* Ca2HfZrSbP3 (Pm): HSE06 hybrid DFT calculated E_gap 0.00 eV
* chalcopyrite CuGaTe2: r2SCAN meta-GGA formation energy from the elements -0.35 eV atom⁻¹; vs observed: formation enthalpy -168.2 kJ/mol
* CuAu-ordered CuAlSe2 (P-4m2): LAK calculated E_gap 1.54 eV; vs observed: CuAlSe2 (chalcopyrite, I-42d): band gap 2.67 eV
* K2NiF4-type Rb2ZnF4: DFT (PBEsol) formation energy from the elements -2.60 eV atom⁻¹
* TiHfGa6 (#123): PET-OMat-S (machine-learned potential) (remark: without LO-TO splitting) highest phonon wavenumber at q = 0 (without LO–TO splitting) 215 cm-1
* ZnZrIrNi (#216): rSCAN cell volume per atom 14.9 Å³ per atom
* NbNiAl2 (#59): HSEsol D(E) averaged from about 0.2 eV below to about 0.2 eV above E_F 0.384 states/eV per atom
* tetragonal KN3: HSE06 hybrid DFT calculated direct gap E_g,dir 5.565 eV
* In3BN4 (#215): MACE-MPA-0 (machine-learned potential) longitudinal sound speed in the polycrystalline material 6.056 km/s, transverse sound velocity v_t of the polycrystalline aggregate 3.079 km/s, Debye temperature Θ_D from the average sound velocity 441.6 K
* Cd3S2Se (#71): PET-OMAD-S (machine-learned potential) cell volume per atom 20.6 Å³ per atom
* PdAl2 (Fm-3m): vdW-DF3-opt1 calculated E_gap 0.00 eV
* Ta3WCo2 (#42), under biaxial strain of +0.75% in the (001) plane: MACE-MPA-0 (machine-learned potential) frequency of the lowest Γ-point optical mode (negative values denote imaginary frequencies) 80.86 cm-1